Calculated properties

a-GeSe2, reaction Ge-Se + NH3 → Ge-NH2 + H-Se of one molecule with one Ge-Se bond, attack on Ge bonded to 4 Se, cleaving one typical 2.4 Å bond to Se that bridges 2 Ge at 101° | r2SCAN+rVV10 (remark: barely checked against measurements; a learned potential made the glass; probably about 0.2 eV too low, to judge by coupled cluster on molecules; the highest of 2 saddles; a higher saddle may lie on the way) | E(TS) − E(free molecule) − E(empty glass): 1.44 eV | activation barrier ΔE‡ referenced to the molecule's most stable precursor state at the bond: 1.06 eV
initially bare GaN(10-10), after adsorbing 3.0 HBr per nm², 0.99 nm² cell | r2SCAN+rVV10 | number of broken back bonds per cell: 0
SiO2(101) (α-cristobalite, 4.9 single silanols/nm²), band of the antisymmetric deformation of CH3 bonded to C (12 modes per cell) at the reacting site after the step O-H* + Hf(OiPr)4 → O-Hf(OiPr)3* + iPrOH, 1.6 nm² per periodic cell | r2SCAN+rVV10 (remark: not checked against measurements; the product may have lower forms) | IR intensity per cell from the dynamic dipole normal to the surface: 17 km/mol
clean hexagonal La2O3(0001), surface O atom (bonded to 3 La, and to Si of the adsorbate; 0.6 Å above the adsorbate-free surface's top heavy atom) beside intact adsorbed SiMe2(NMe2)2, at a coverage of 0.83/nm² | HSE06 ΔSCF on r2SCAN+rVV10 geometries (remark: its lab check passed, but had no case like this; the substrate's O line converged slowly; a little less sure, as it converged slowly) | ΔBE(O 1s) vs. the substrate peak: 1.35 eV
NH2/H-terminated Si(100)-(2×1) (one of each per dimer, all NH2 on the same side of the dimer row), band of the wag of CH2 bonded to C and N (mixed with the umbrella of CH3 bonded to C; 3 modes per cell) at the reacting site after the step N-H* + Hf(NEtMe)4 → N-Hf(NEtMe)3* + HNEtMe, 1.2 nm² per periodic cell | GGA-PBEsol (remark: not checked against measurements; the product may have lower forms) | IR intensity per cell from the dynamic dipole normal to the surface: 2.4 km/mol
Zr(NEtMe)4 adsorbed on β-Si3N4(0001) with 6.0 OH and 6.0 NH per nm², undissociated, 0.67 molecules/nm² | r2SCAN+rVV10 (remark: not checked against measurements; the surface is metastable, as it has a lower form; at best metastable, as a reacted form is lower in r2SCAN+rVV10) | adsorption energy E_ads (negative = exothermic): -0.95 eV
gas-phase dissociative electron attachment e⁻ + Sn(MeCp)2 → Sn(MeCp) + MeCp⁻ | PBE0-D3(BJ)//ωB97X-D3(BJ) (remark: not checked against measurements) | 0 K thermochemical limit for the reaction: 1.08 eV
aqueous oxidation of the Si-B bond of SiH2(OH)-BH3⁻ (a cluster model of boron-doped silicon) by ClO⁻, extra explicit H2O: 3, etchant: 1 mol/L, mechanism: one-step oxidation | ωB97M-V/C-PCM//B3LYP-D4 (remark: this method missed its lab check; the change with temperature is unreliable; continuum solvation is poor at so high a charge; only the oxidant's O transfer was searched, and its Cl transfer may be much faster) | log10 of the Eyring rate constant per bond (s⁻¹) at 80 °C and 1 M etchant: -1.2
indium vacancy with incorporated hydrogen near the interface between amorphous HfO2 and the amorphous In2O3 beneath it, at a depth of 0.8 Å in amorphous In2O3 from interface 1 | HISS (remark: one site in one model; includes a wider rearrangement of the stack; not checked against measurements) | energy gain on capture of a free H atom (positive if bound) without change of the charge state +2: 4.77 eV | detachment energy of hydrogen as a free atom when the Fermi level lies at the valence band edge of amorphous In2O3: 6.07 eV | energy gain on capture of a free H atom (positive if bound), Fermi level at the centre of the a-In2O3 gap: 4.77 eV
gas-phase ligand-exchange reaction Zr(C2H5)F3 + Zn(C2H5)2 → Zr(C2H5)2F2 + Zn(C2H5)F | PBE0-D3(BJ)//ωB97X-D3(BJ) (remark: not checked against measurements) | H(products) − H(reactants) at 298 K: 111.8 kJ/mol
clean rhodium (111) surface, ordered monolayer of the carboxylic acid C12H25NO2 (R-COOH → RCOO* + ½ H2, R = 11-aminoundecyl) | rev-vdW-DF2 (remark: not checked against measurements; a small difference, which magnifies errors) | incremental reaction energy per added molecule (4.02 → 4.60 nm⁻², negative if exothermic): -1.6 eV | incremental reaction energy per added molecule (4.60 → 5.36 nm⁻², negative if exothermic): -1.5 eV
F-covered AlN(0001) (3 F per 4 topmost Al), surface Al atom (bonded to 3 N, and to C of the adsorbate; 1.6 Å below the adsorbate-free surface's top heavy atom) beside reacted InMe3 (split into C2H6In (on Al and F) and CH3 (on Al)), at a coverage of 1.00/nm² | PBEsol ΔSCF on r2SCAN+rVV10 geometries (remark: its lab check passed, but had no case like this; the slab has an unscreened polarization field; the slab's own field lowers the top's lines by roughly 0.55 eV against the substrate's; other products may be lower) | ΔBE(Al 2p3/2) vs. the substrate peak: -0.85 eV
hexagonal MoC (space group P-6m2, #187), germanium-for-carbon substitution | PBEsol on r2SCAN geometries (remark: not checked against measurements) | solution energy of Ge relative to bulk Ge and diamond: 3.77 eV
crystalline AlSb (F-43m) containing 6.25 O_Sb impurities per hundred Sb sites (1.1×10²¹ cm⁻³), periodic neutral doping, host r2SCAN-rVV10 lattice, site symmetry 3m, without spin-orbit coupling | r²SCAN (remark: not checked against measurements) | proportion of the CBM wavefunction residing on O: 0.6 % | conduction-band-edge spin splitting ΔEc (minority − majority): 0.042 eV
NbAl3 (space group I4/mmm), Zn on Al's site, the lowest of the inequivalent sites | RPBE on r2SCAN geometries (remark: not checked against measurements) | heat of solution of zinc (references: bulk Zn and bulk Al): 0.36 eV
amorphous multicomponent oxide with In, Ga and Zn cations in a mole ratio of 1:2:1, Zn atom (bonded to 4 O; 3.97 Å from the defect) at an O vacancy (charge 0; the missing O was bonded to 2 Ga and 1 Zn; nearest metals Zn at 1.6 Å, Ga at 1.7 Å, Ga at 2.3 Å, Ga at 2.8 Å and Zn at 3.7 Å) | r²SCAN (remark: not checked against measurements; a learned potential made the glass; with the core hole its sign may differ) | initial-state Zn 1s binding energy relative to the average for zinc in the defect-free film: 0.28 eV | initial-state Zn 1s core-level binding energy shift relative to the same atom in the defect-free structure: 0.00 eV
amorphous In-Ga-O with In:Ga = 1:5, O atom (neighbours Ga at 1.84 Å (which has 5 O), Ga at 1.92 Å (5 O), In at 2.07 Å (5 O)), quenched structure 1, no defects, broadening of 1 eV, energy axis shifted so the ZnO peak matches experiment | r2SCAN with a full core hole (remark: not checked against measurements; a learned potential made the glass) | X-ray absorption cross-section σ at O K-edge peak 1 of 3: 1.21 Mb | O K-edge absorption cross section at the 2nd of 3 peaks: 0.83 Mb | maximum cross-section of the 3rd of 3 peaks in the O K-edge absorption spectrum: 0.65 Mb
cubic GaSb (space group F-43m, #216), (111) equi-biaxial tensile straining with free Poisson relaxation perpendicular to the plane | r²SCAN | min. phonon freq. (16% biaxial strain, small-supercell q-points, excl. Γ acoustic modes, imaginary if < 0): 1.21 THz
AlH(CH3) on Al-terminated RuAl(100) with 13.0 F atoms per nm² preadsorbed, slab cell with a surface area of 1.07 nm² | rev-vdW-DF2 (remark: a bond is so stretched that an adsorbate may be little more than its pieces; the layer rearranges into a higher form than its reference, and a lower one may exist) | q_ads (Bader): 1.37 e | change in surface work function after adsorption: -1.14 eV | highest harmonic vibrational frequency of the adsorbate: 3026 1/cm
hydroxylated (010) surface of β-Ga2O3 with terminal and bridging OH densities of 5.8 and 5.8 nm⁻², respectively, reaction O-H* + Ga(tBu)3 → O-Ga(tBu)2* + isobutane (first ligand exchange), in-plane supercell area 1.37 nm² | r2SCAN+rVV10 | net charge of the reacting O atom from Bader analysis of the transition state: -1.28 e | net charge of the reacting H atom from Bader analysis of the transition state: 0.43 e | net charge of the reacting Ga atom from Bader analysis of the transition state: 1.34 e | net charge of the reacting C atom from Bader analysis of the transition state: -0.30 e
the reaction Ru(Me-amd)2(CO)2* → Ru(Me-amd)(CO)2* + Me-amd* on Ru(0001) precovered with 10.1 H per nm², 1.59 nm² cell, Me-amd: N,N'-dimethylacetamidinate | harmonic transition-state theory on RPBE//rev-vdW-DF2 (remark: the search may have missed a lower arrangement of the layer; may be too fast, as any rise to the separated fragments isn't counted; the reactant is unbound in this method, so this means little) | base-10 logarithm of the forward reaction rate constant in s⁻¹ at 200 °C: 13.0 | base-10 logarithm of the forward reaction rate constant in s⁻¹ at 300 °C: 13.1 | base-10 logarithm of the forward reaction rate constant in s⁻¹ at 400 °C: 13.1
amorphous Ga-Zn oxide (Ga:Zn = 2:1), Ga atom (bonded to 4 O; 3.46 Å from the defect) at an O vacancy holding one H (charge +1; as H on metal; the missing O was bonded to 2 Ga and 2 Zn; nearest metals Zn at 1.9 Å, Ga at 1.9 Å, Zn at 2.4 Å, Ga at 2.4 Å and Zn at 3.4 Å) | r²SCAN (remark: not checked against measurements; a learned potential made the glass; without the cell's charged background, about 0.2 eV higher per unit of positive charge; with the core hole its sign may differ) | initial-state Ga 1s binding energy relative to the average for gallium in the defect-free film: -0.05 eV | initial-state Ga 1s core-level binding energy shift relative to the same atom in the defect-free structure: 0.19 eV
ZnO, lead-for-zinc substitution, lowest-energy configuration for each charge state | r²SCAN (remark: not checked against measurements) | trap level Et − Ev (1+/0): 0.50 eV | pressure derivative of the (+1/0) level position above the valence-band maximum: -4 meV/GPa | pressure dependence of the (+1/0) level depth below EC, d(EC − ET)/dP: 14 meV/GPa
the gas-phase protolysis Ta((CH3)3CN)(N(CH3)2)3 + H2O2 → Ta((CH3)3CN)(N(CH3)2)2(OOH) + HN(CH3)2 | r2SCAN-D4//ωB97X-D3(BJ) (remark: the same calculation in ωB97M-V missed its lab check on activation energies; part of the path wasn't followed, so the barrier may be higher) | 298 K activation enthalpy for the singlet channel measured from the separated-reactant asymptote: -48.6 kJ/mol
intergranular diffusion of fluorine along the Σ3(112)[1-10] symmetrical tilt boundary of bcc molybdenum | GGA-PBEsol (remark: the same calculation in r2SCAN missed its lab check) | substitutional fluorine energy relative to the most stable fluorine state there: 0.12 eV | E(F_i) − E(most stable F state there): 0.00 eV
gaseous SiH(NMe2)2, name: bis(dimethylamido)hydridosilicon | binary-encounter-Bethe (BEB) theory on G0W0 levels//ωB97X-D3(BJ) (remark: not checked against measurements) | total electron impact ionisation cross-section at 50 eV: 20.4 Å² | total electron impact ionisation cross-section at 70 eV: 21.3 Å² | total electron impact ionisation cross-section at 100 eV: 20.5 Å² | total electron impact ionisation cross-section at 200 eV: 16.0 Å² | total electron impact ionisation cross-section at 500 eV: 9.25 Å² | total electron impact ionisation cross-section at 1000 eV: 5.57 Å²
oxygen vacancy near the a-HfO2/a-Al2O3 interface, d = 1.9 Å from interface 1 into a-HfO2, local coordination 3 × Hf | HSE (remark: one site in one model; shallow levels aren't counted; the defect moves or rebonds away from this site; a lower structure may be missing) | equilibrium trap charge state with EF at Ev of a-HfO2: 2 e | stable charge state with the Fermi level at the conduction band minimum of a-HfO2: -2 e
amorphous Hf41Si11N48 with one added Sn atom, starting positions at the largest voids, after relaxation, mean over sites | RPBE on r2SCAN geometries (remark: not checked against measurements; a learned potential made the glass) | formation energy in the Sn-rich limit (bulk Sn reference): 1.53 eV
β-ZrF4 (-111) surface, ligand transfer F* + AlCl(CH3)2 → CH3* + AlFCl(CH3), which hands CH3 to a top Zr atom (originally bonded to 6 F), 1.80 nm² slab cell | r2SCAN+rVV10 | Bader charge of the reacting Zr atom in the activated complex: 2.76 e | Bader charge of the reacting F atom in the activated complex: -0.85 e | Bader charge of the reacting Al atom in the activated complex: 2.50 e | Bader charge of the reacting C atom in the activated complex: -0.50 e
KTaO3 (space group Pm-3m), cubic perovskite structure, in shear on (110) along [1-10], other stresses relaxed | r²SCAN (remark: on a k-mesh that may miss the band edges; past the first instability in r2SCAN) | theoretical bandgap under a shear strain of 1.4%: 2.59 eV | theoretical bandgap under a shear strain of 3.5%: 2.56 eV | theoretical bandgap under a shear strain of 7%: 2.48 eV | theoretical bandgap under a shear strain of 10.5%: 2.39 eV | theoretical bandgap under a shear strain of 14%: 2.27 eV | theoretical bandgap under a shear strain of 17.5%: 2.14 eV
crystalline AlP (F-43m) containing 6.25 Mg_Al impurities per hundred Al sites (1.5×10²¹ cm⁻³), periodically repeated neutral dopants, lattice constants fixed at the undoped r2SCAN values, no SOC | LAK on r2SCAN geometries (remark: not checked against measurements) | VBM shift upon doping, with host-core alignment: 0.129 eV | unfolded spectral weight of the valence band maximum: 89 % | Mg-projected weight of the valence-band edge: 1.3 % | ΔEC on doping (host-core aligned): 0.091 eV | remaining spectral weight at the bottom of the conduction band: 99 % | proportion of the CBM wavefunction residing on Mg: 1.0 %
(100) surface of Si0.5Ge0.5 with each dimer capped by OH at silicon and H at germanium, the groups alternating sides along the row, F atom (in F4S, which has no bond to the surface; bonded to S; accepting an H bond from O; one of 2 alike) of reacted SF6 (split into F4S (with no bond to the surface) and 2 × F (on Si)), at a coverage of 0.82/nm² | r2SCAN on r2SCAN+rVV10 geometries (remark: one random arrangement of the alloy; other products may be lower; less sure, as electrons probably drifted into a level that the hole pulls down) | Bader charge on F in the core-hole state, including the charge of the hole: 0.01 e | ΔN_Bader of the adsorbate (core-hole state minus ground state, overestimates charge transfer): 0.16